First-principles data

We ran RPBE on rescaled PBEsol geometries on the step edge parallel to [001] between (110) terraces of tungsten (space group Im-3m) (non-reconstructed (310) vicinal slab, 1 ML step height, 4.5 Å terrace width) (remark: such dipoles came out smaller than the few measured ones) and found that its step dipole moment per period (positive if it lowers the work function) is 0.310 D.
When the open [11-2] step on the (111) surface of cobalt disilicide (fluorite-type, no reconstruction, one-trilayer-high step from the (375) vicinal surface, 9.4 Å wide terraces with full Si-Co-Si termination, edge termination ranked third in stability by PBEsol at the midpoint of the chemical potential range, minimum coordination number 4 (on Co), Si-deficient by 1 atom per period with respect to the crystal and its terraces) is calculated with RPBE on rescaled PBEsol geometries (remark: such dipoles came out smaller than the few measured ones), the step dipole moment per period (positive if it lowers the work function) is 0.802 D.
When the step along [1-11] on the (110) surface of RuAl (space group Pm-3m) (unreconstructed, one layer high, from the vicinal (3 2 -1) surface with terraces 6.1 Å wide) is calculated with GGA-PBEsol (remark: such dipoles came out smaller than the few measured ones), the step dipole moment per period (positive if it lowers the work function) is 0.102 D.
When the step along [001] on the (110) surface of Mo (space group Im-3m) (unreconstructed, one layer high, from the vicinal (210) surface with terraces 6.6 Å wide) is calculated with r²SCAN+rVV10 on rescaled PBEsol geometries (remark: such dipoles came out smaller than the few measured ones), the step dipole moment per period (positive if it lowers the work function) is 0.292 D.
We ran RPBE on rescaled PBEsol geometries on a step running parallel to [011] on Al-terminated (100) terraces of nickel monoaluminide (space group Pm-3m) (unreconstructed, one layer high, from the vicinal (2 -1 1) surface with terraces 4.0 Å wide, third lowest-energy edge termination in PBEsol at midway chemical potentials, whose least coordinated atom is Al with 4 neighbours, with 1 more Al atom per period than the crystal and its terraces would have) (remark: such dipoles came out smaller than the few measured ones) and found that its step dipole moment per period (positive if it lowers the work function) is -0.252 D.
When the [-12-10] step (for a miscut toward (0001)) on the (10-11) surface of ruthenium metal (space group P6_3/mmc) (one-layer step derived from non-reconstructed vicinal (20-23), 10.8 Å terraces capped by a narrowly spaced plane pair, second most energetically favorable edge termination at the PBEsol level, its lowest-coordination site being Ru with 7 nearest neighbors) is calculated with GGA-PBEsol (remark: such dipoles came out smaller than the few measured ones), the step dipole moment per period (positive if it lowers the work function) is 0.190 D.
When the step along [1-11] on the (110) surface of WSi2 (C11b structure, unreconstructed, one layer high, from the vicinal (2 1 -1) surface with terraces 5.9 Å wide, second lowest-energy edge termination in PBEsol at midway chemical potentials, whose least coordinated atom is Si with 5 neighbours, with 1 more Si atom per period than the crystal and its terraces would have) is calculated with LDA on rescaled PBEsol geometries (remark: such dipoles came out smaller than the few measured ones), the step dipole moment per period (positive if it lowers the work function) is -0.502 D.
We ran r²SCAN+rVV10 on rescaled PBEsol geometries on the step edge parallel to [1-10] between (110) terraces of molybdenum disilicide (C11b structure, unreconstructed, one layer high, from the vicinal (1 1 -1) surface with terraces 7.8 Å wide, second lowest-energy edge termination in PBEsol at midway chemical potentials, whose least coordinated atom is Si with 5 neighbours, stoichiometric) (remark: such dipoles came out smaller than the few measured ones) and found that its step dipole moment per period (positive if it lowers the work function) is -0.333 D.